With DFT-r2SCAN, we obtain for Pb2Si15O32 in P1 a self-trapped hole (STH) binding energy of 0.88 eV and a hole polaron level above the VBM of 2.30 eV.
With r2SCAN+rVV10, we obtain for Br4 Mg1 Rb2 in I4/mmm a self-trapped hole (STH) binding energy of 0.81 eV, a hole polaron level above the VBM of 2.97 eV and an activation energy for hole hopping of 0.21 eV.
With DFT-r2SCAN, we obtain for Ba1 F6 Ti1 in R-3m a self-trapped hole (STH) binding energy of 1.43 eV, a hole polaron level above the VBM of 3.61 eV and an activation energy for hole hopping of 0.06 eV.
With DFT-r2SCAN, we obtain for F1 Rb1 in P63/mmc a self-trapped hole (STH) binding energy of 1.31 eV, a hole polaron level above the VBM of 4.22 eV and an activation energy for hole hopping of 0.44 eV.